In3La9O2 in P-3m1, #164 by r²SCAN → relative mass increase Δm/m0 for the first Mg uptake step 7.5 %